Calculated properties

With PBEsol on HSE06 geometries, we obtain for B_Si-Sn_Si in alpha-quartz silicon dioxide (charge 0, spin 1/2, about C1 symmetry, nucleus: Si with 4 O at 1.60 to 1.62 Å, 3.44 Å from the atom with the most spin) (remark: the isotropic part lacks core polarization) a ²⁹Si isotropic hyperfine coupling constant of 1.96 MHz and an anisotropic ²⁹Si hyperfine constant b (A∥ = a + 2b) of -0.30 MHz. Calculations on Ga_Si-V_Si in silicon (charge 0, spin 1/2, about Cs symmetry, nucleus: Si with 4 Si at 2.35 to 2.36 Å, 3.83 Å from the atom with the most spin, mean of 2 alike) with DD-PBE0 on HSE06 geometries (remark: the isotropic part lacks core polarization) yield a ²⁹Si isotropic hyperfine coupling constant of -25.3 MHz and an anisotropic ²⁹Si hyperfine constant b (A∥ = a + 2b) of -4.65 MHz. With DD-PBE0 on HSE06 geometries, we obtain for F_C-V_Si in 4H-silicon carbide (4H polytype, charge -2, spin 1/2, on the hexagonal site of Si and the quasi-cubic site of C, about C1 symmetry, nucleus: Si with 4 C at 1.83 to 1.91 Å, 1.83 Å from the atom with the most spin) (remark: the isotropic part lacks core polarization) a ²⁹Si isotropic hyperfine coupling constant of 27.9 MHz and an anisotropic ²⁹Si hyperfine constant b (A∥ = a + 2b) of 0.63 MHz. With DD-PBE0 on HSE06 geometries, we obtain for the Fe_i defect in β-silicon nitride (charge +2, spin 2, about Ci symmetry, nucleus: Si with 4 N at 1.72 to 1.78 Å, 3.47 Å from the atom with the most spin, mean of 2 alike, the 2nd highest in isotropic coupling's size of 3 such) (remark: the isotropic part lacks core polarization) a ²⁹Si isotropic hyperfine coupling constant of -0.35 MHz and an anisotropic ²⁹Si hyperfine constant b (A∥ = a + 2b) of -0.36 MHz. Calculations on O_N-V_Si in sinoite (disilicon dinitride oxide) (charge -2, spin 1/2, about C1 symmetry, nucleus: Si with 2 O at 1.65 to 1.67 Å and 2 N at 1.66 to 1.75 Å, part of the defect, 1.66 Å from the atom with the most spin) with PBEsol on HSE06 geometries (remark: the isotropic part lacks core polarization) yield a ²⁹Si isotropic hyperfine coupling constant of 13.7 MHz and an anisotropic ²⁹Si hyperfine constant b (A∥ = a + 2b) of -2.25 MHz.